{"compound": "In_Ti substitutional defect in amorphous Ti42Si8N50", "system": "mean over sites", "method": "RPBE on r2SCAN geometries", "remark": "not checked against measurements; a learned potential made the glass; some hops differ from the host atom's; other atoms move most in some hops; sites were chosen for an easy hop of the host's atom", "activation energy of the vacancy hop relative to that of Ti itself (difference in barriers minus vacancy binding) [eV]": -0.90}